H interstitial near the o-HfO2(100)/a-SiO2 interface, 3.5 Å into the orthorhombic HfO2 from interface 1, bonded to 1 O at charge +1, bonded to 3 Hf at charge -1 by TASK (remark: one site in one model; shallow levels aren't counted) → stable charge with the Fermi level at the VBM of orthorhombic HfO2 1 e, stable charge with the Fermi level at the CBM of orthorhombic HfO2 -1 e